Task: estimate the DFT-PBEsol result for ZrTaMn (space group Imma) (-3% biaxial strain in the (010) plane, other dimensions held).
Answer: DOS near E_F (about ±0.2 eV) 0.763 states/eV per atom

Q: What does DFT-PBEsol give for ScTaV₄ intermetallic (space group F4̄3m, No. 216)?
A: The DOS near E_F (about ±0.2 eV) is 2.286 states/eV per atom.

Q: What does DFT-r2SCAN give for Cu3Au-type Ni₃Pt?
A: The DOS near E_F (about ±0.2 eV) is 1.219 states/eV per atom, the DOS spin polarization near E_F is -79.44 % and the highest spin moment of any atom is 0.874 μ_B.

Task: estimate the DFT-PBE result for Ag₃Zn₃Sn₂ intermetallic (space group Pmm2, No. 25) ([010]–[001] shear strain: +1.12%) (remark: doubtful).
Answer: DOS near E_F (about ±0.2 eV) 0.334 states/eV per atom

Task: estimate the DFT-r2SCAN result for MnFe3 (space group C2/m).
Answer: DOS near E_F (about ±0.2 eV) 0.783 states/eV per atom, mean Fermi velocity ⟨v_F⟩ 3.584 10⁵ m/s, DOS spin polarization near E_F -56.90 % and highest spin moment of any atom 3.192 μ_B

Task: estimate the revTPSS result for PtHgPb4 (space group I422).
Answer: DOS near E_F (about ±0.2 eV) 0.385 states/eV per atom

Q: What does DFT-PBE give for titanium monosilicide (space group Cmmm, No. 65) (biaxially strained by +3% in the (100) plane, cell otherwise fixed)?
A: The DOS near E_F (about ±0.2 eV) is 0.629 states/eV per atom, the E_strain is 20.51 meV per atom and the mean in-plane stress σ_∥ (positive = tensile) is 7.717 GPa.

Q: What does DFT (LDA) give for C₄GePb₅ (space group R3m, No. 160) (under 1.5 GPa)?
A: The DOS near E_F (about ±0.2 eV) is 0.190 states/eV per atom.

Q: What does GFN1-xTB (tight binding) give for R8 Ge (space group R-3) (-2.25% biaxial strain in the (11-20) plane, other dimensions held)?
A: The DOS near E_F (about ±0.2 eV) is 0.089 states/eV per atom, the E_strain is 10.41 meV per atom and the mean in-plane stress σ_∥ (positive = tensile) is -3.511 GPa.

Task: estimate the PW91 result for a sheet of NbWTe4 (+3% uniaxial strain in its plane, at right angles to a shortest lattice vector).
Answer: DOS near E_F (about ±0.2 eV) 0.688 states/eV per atom

Q: What does DFT-PBE give for Hg₄SSeTe₂ (space group P2/m, No. 10) (remark: doubtful)?
A: The DOS near E_F (about ±0.2 eV) is 0.555 states/eV per atom.

Task: estimate the AM05 result for epsilon-copper(I) antimonide.
Answer: DOS near E_F (about ±0.2 eV) 0.281 states/eV per atom

Task: estimate the DFT-PBEsol result for PbSn intermetallic (space group F222, No. 22).
Answer: DOS near E_F (about ±0.2 eV) 0.541 states/eV per atom

Q: What does DFT-PBEsol give for NbFeCo3Cu3 (space group P-4m2) (-3.6% uniaxial strain along [001])?
A: The DOS near E_F (about ±0.2 eV) is 0.605 states/eV per atom, the DOS spin polarization near E_F is -69.46 %, the highest spin moment of any atom is 2.797 μ_B, the E_strain is 7.317 meV per atom and the uniaxial stress (+ tensile, − compressive) is -5.191 GPa.

Task: estimate the DFT-r2SCAN result for NbMoIr₃Co₃ intermetallic (space group Pm, No. 6).
Answer: DOS near E_F (about ±0.2 eV) 0.544 states/eV per atom, DOS spin polarization near E_F 5.35 % and highest spin moment of any atom 1.448 μ_B

Task: estimate the DFT-r2SCAN result for AlAsIn₂N₂ (space group P3m1, No. 156).
Answer: DOS near E_F (about ±0.2 eV) 0.191 states/eV per atom